PBEsol on rescaled r²SCAN geometries run on MoSi2 (I4/mmm), freestanding 0.23-nm-thick (110)-oriented thin film, 1-atomic-layer slab (remark: not checked against measurements) finished: excess energy over the bulk crystal (0 K) = 1.880 eV/atom, excess energy per nominal surface area (0 K) = 2.56 J/m²
DFT (r2SCAN) run on undercoordinated C atom substituting for Si in the topmost layer and bonded only to three C near the boundary between SiO2 and the polar faces of 4H-SiC (model 4), 0.9 Å into the 4H-SiC from interface 1, the Si face, (0001), of 4H-SiC against SiO2, total charge -1, reaction: C-H + H in a bond of the channel → bare C + H2 (remark: one path at one site in one model; the bonds that change differ from those named; the same calculation in HSE06 missed its lab check) finished: forward barrier = 1.65 eV, reverse barrier = 0.50 eV, reaction energy (final less initial state) = 1.15 eV
PBEsol ΔSCF on r²SCAN+rVV10 geometries run on dimerized Si(100) (2×1) with a monolayer of H, one on each dimer atom, surface Si atom (bonded to 3 Si, and to Hf of the adsorbate; level with the adsorbate-free surface's top heavy atom) beside the adsorbed product of the step Si-H* + HfCl4 → Si-HfCl3* + HCl, surface coverage 0.85 nm⁻² (remark: its lab check passed, but had no case like this; the product may have lower forms) finished: core-level Si 2p3/2 binding energy (from the vacuum level of the adsorbate-free surface, calibrated to one measured line) = 103.81 eV, core-level Si 2p3/2 binding-energy shift (relative to the substrate's own line) = -0.18 eV
RPBE on r²SCAN+rVV10 geometries run on single Zn atom on freestanding 1H-phase MoS2 monolayer with two S vacancies on opposite faces at nearest sites (remark: the same calculation in r2SCAN+rVV10 missed its lab check) finished: binding energy (at its deepest site, against the free atom, positive if bound) = -0.41 eV, energy relative to the free atom (at the transition state for passing through) = 3.46 eV, energy relative to an adatom on the pristine sheet (at its deepest site) = 0.26 eV, energy relative to an adatom on the pristine sheet (at the transition state for passing through) = 3.30 eV